Simulation summary

Li2BeCl4 in Pnma / r²SCAN / phonon free energy F_ph(50 K): 43 meV per atom / phonon free energy F_ph(100 K): 41 meV per atom / phonon free energy F_ph(200 K): 26 meV per atom / phonon free energy F_ph(298 K): 1 meV per atom / phonon free energy F_ph(600 K): -115 meV per atom / phonon free energy F_ph(1000 K): -326 meV per atom
K2TiF5 in Pnma / r2SCAN+U / phonon free energy F_ph(50 K): 43 meV per atom / phonon free energy F_ph(100 K): 39 meV per atom / phonon free energy F_ph(200 K): 23 meV per atom / phonon free energy F_ph(298 K): -2 meV per atom / phonon free energy F_ph(600 K): -121 meV per atom / phonon free energy F_ph(1000 K): -337 meV per atom
PtTiO4 in I41md / r²SCAN / phonon free energy F_ph(50 K): 74 meV per atom / phonon free energy F_ph(100 K): 73 meV per atom / phonon free energy F_ph(200 K): 66 meV per atom / phonon free energy F_ph(298 K): 52 meV per atom / phonon free energy F_ph(600 K): -25 meV per atom / phonon free energy F_ph(1000 K): -181 meV per atom
Fe3OF5 in C2/m / r2SCAN+U / phonon free energy F_ph(50 K): 53 meV per atom / phonon free energy F_ph(100 K): 51 meV per atom / phonon free energy F_ph(200 K): 40 meV per atom / phonon free energy F_ph(298 K): 21 meV per atom / phonon free energy F_ph(600 K): -77 meV per atom / phonon free energy F_ph(1000 K): -265 meV per atom